Computed values

bixbyite In2O3 (Ia-3), Rh on In's site, charge +1, spin 1/2, on the In site with 6 O at a mean 2.18 Å, about Ci symmetry, nucleus: In with 6 O at 2.11 to 2.29 Å, 3.34 Å from the atom with the most spin, mean of 2 alike by DD-PBE0 on HSE06 geometries (remark: the isotropic part lacks core polarization) -> isotropic part of the ¹¹⁵In hyperfine interaction 77.3 MHz, anisotropic ¹¹⁵In hyperfine interaction constant b (A∥ = a + 2b) 6.62 MHz